Computed values

detailed balance with unit sticking on r2SCAN+rVV10//rev-vdW-DF2 gives CH3C(CH2)OH on Ni(111) (remark: the same calculation in rev-vdW-DF2 missed its lab check on binding energies) a log10 of the desorption rate constant in s⁻¹ at 200 °C of 3.9, a log10 of the desorption rate constant in s⁻¹ at 300 °C of 6.2 and a log10 of the desorption rate constant in s⁻¹ at 400 °C of 7.8.
detailed balance with unit sticking on r2SCAN+rVV10//rev-vdW-DF2 gives Mo((CH3)3CN)2Cl2 adsorbed on Mo(110) (remark: the same calculation in rev-vdW-DF2 missed its lab check on binding energies; some starts fell apart, so it may be short-lived) a log10 of the desorption rate constant in s⁻¹ at 200 °C of -45.2, a log10 of the desorption rate constant in s⁻¹ at 300 °C of -33.8 and a log10 of the desorption rate constant in s⁻¹ at 400 °C of -25.9.
detailed balance with unit sticking on optB88-vdW//rev-vdW-DF2 predicts that PH3 on Al-terminated RuAl(100) (remark: the same calculation in rev-vdW-DF2 missed its lab check on binding energies) has a log10 of the desorption rate constant in s⁻¹ at 200 °C of 10.1, a log10 of the desorption rate constant in s⁻¹ at 300 °C of 11.3 and a log10 of the desorption rate constant in s⁻¹ at 400 °C of 12.1.
detailed balance with unit sticking on rev-vdW-DF2 predicts that HI on W(110) (remark: this method missed its lab check on binding energies) has a log10 of the desorption rate constant in s⁻¹ at 200 °C of 6.5, a log10 of the desorption rate constant in s⁻¹ at 300 °C of 8.0 and a log10 of the desorption rate constant in s⁻¹ at 400 °C of 9.0.
detailed balance with unit sticking on r2SCAN+rVV10//rev-vdW-DF2 gives AlH2I on the mixed aluminum/rhodium-terminated RhAl (110) surface (remark: the same calculation in rev-vdW-DF2 missed its lab check on binding energies; a bond is so stretched that an adsorbate may be little more than its pieces; some starts fell apart, so it may be short-lived) a log10 of the desorption rate constant in s⁻¹ at 200 °C of -22.4, a log10 of the desorption rate constant in s⁻¹ at 300 °C of -15.7 and a log10 of the desorption rate constant in s⁻¹ at 400 °C of -11.0.
detailed balance with unit sticking on rev-vdW-DF2 predicts that MoOBr3 on Si-terminated tetragonal MoSi2(112) (remark: this method missed its lab check on binding energies; some starts fell apart, so it may be short-lived) has a log10 of the desorption rate constant in s⁻¹ at 200 °C of -19.3, a log10 of the desorption rate constant in s⁻¹ at 300 °C of -12.6 and a log10 of the desorption rate constant in s⁻¹ at 400 °C of -7.9.
detailed balance with unit sticking on rev-vdW-DF2 predicts that Ru(MeCp)2 adsorbed on Ru(0001) (remark: this method missed its lab check on binding energies) has a log10 of the desorption rate constant in s⁻¹ at 200 °C of 3.5, a log10 of the desorption rate constant in s⁻¹ at 300 °C of 5.9 and a log10 of the desorption rate constant in s⁻¹ at 400 °C of 7.5.
detailed balance with unit sticking on rev-vdW-DF2 gives CH3F on Al-terminated Al3Ti(110) (remark: this method missed its lab check on binding energies) a log10 of the desorption rate constant in s⁻¹ at 200 °C of 12.3, a log10 of the desorption rate constant in s⁻¹ at 300 °C of 12.6 and a log10 of the desorption rate constant in s⁻¹ at 400 °C of 12.7.
detailed balance with unit sticking on r2SCAN+rVV10//rev-vdW-DF2 predicts that CH3NHCHCH2 on Rh(111) (remark: the same calculation in rev-vdW-DF2 missed its lab check on binding energies; the slab's lower magnetic state isn't used) has a log10 of the desorption rate constant in s⁻¹ at 200 °C of -5.6, a log10 of the desorption rate constant in s⁻¹ at 300 °C of -1.5 and a log10 of the desorption rate constant in s⁻¹ at 400 °C of 1.4.
detailed balance with unit sticking on optB88-vdW//rev-vdW-DF2 predicts that Al(CH3)2I on Al-terminated Al3Ta(110) (remark: the same calculation in rev-vdW-DF2 missed its lab check on binding energies; some starts fell apart, so it may be short-lived) has a log10 of the desorption rate constant in s⁻¹ at 200 °C of 2.0, a log10 of the desorption rate constant in s⁻¹ at 300 °C of 4.8 and a log10 of the desorption rate constant in s⁻¹ at 400 °C of 6.7.
detailed balance with unit sticking on r2SCAN+rVV10//rev-vdW-DF2 gives AlH2F on the mixed aluminum/nickel-terminated NiAl (110) surface (remark: the same calculation in rev-vdW-DF2 missed its lab check on binding energies) a log10 of the desorption rate constant in s⁻¹ at 200 °C of -7.8, a log10 of the desorption rate constant in s⁻¹ at 300 °C of -3.5 and a log10 of the desorption rate constant in s⁻¹ at 400 °C of -0.5.
detailed balance with unit sticking on RPBE//rev-vdW-DF2 gives SiO on the mixed cobalt/silicon-terminated CoSi (100) surface (remark: the same calculation in rev-vdW-DF2 missed its lab check on binding energies) a log10 of the desorption rate constant in s⁻¹ at 200 °C of -3.6, a log10 of the desorption rate constant in s⁻¹ at 300 °C of -0.1 and a log10 of the desorption rate constant in s⁻¹ at 400 °C of 2.3.
detailed balance with unit sticking on rev-vdW-DF2 gives CH3 on the silicon-terminated PtSi(011) surface, Miller index referred to axes b < a < c (remark: this method missed its lab check on binding energies) a log10 of the desorption rate constant in s⁻¹ at 200 °C of -14.7, a log10 of the desorption rate constant in s⁻¹ at 300 °C of -9.3 and a log10 of the desorption rate constant in s⁻¹ at 400 °C of -5.6.
detailed balance with unit sticking on r2SCAN+rVV10//rev-vdW-DF2 predicts that Al(C2H5)F2 on the mixed aluminum/iridium-terminated IrAl (110) surface (remark: the same calculation in rev-vdW-DF2 missed its lab check on binding energies) has a log10 of the desorption rate constant in s⁻¹ at 200 °C of -6.7, a log10 of the desorption rate constant in s⁻¹ at 300 °C of -2.4 and a log10 of the desorption rate constant in s⁻¹ at 400 °C of 0.6.
detailed balance with unit sticking on r2SCAN+rVV10//rev-vdW-DF2 gives C2H4 on Si-terminated TaSi2(10-12) (remark: the same calculation in rev-vdW-DF2 missed its lab check on binding energies) a log10 of the desorption rate constant in s⁻¹ at 200 °C of 4.0, a log10 of the desorption rate constant in s⁻¹ at 300 °C of 6.3 and a log10 of the desorption rate constant in s⁻¹ at 400 °C of 7.9.
detailed balance with unit sticking on rev-vdW-DF2 predicts that Al(Me-amd)(C2H5)2 on the Al/Sc-terminated Al3Sc(111) surface (Me-amd: N,N'-dimethylacetamidinate) (remark: this method missed its lab check on binding energies) has a log10 of the desorption rate constant in s⁻¹ at 200 °C of 6.4, a log10 of the desorption rate constant in s⁻¹ at 300 °C of 8.9 and a log10 of the desorption rate constant in s⁻¹ at 400 °C of 10.7.